* BaSr2CdGe4Si (space group No. 8): BLYP (remark: doubtful: it includes the strain energy of another functional's geometry) alloy formation enthalpy from the Cm parent compounds Sr3CdGe4Si and Ba3CdGe4Si 7.724 meV/atom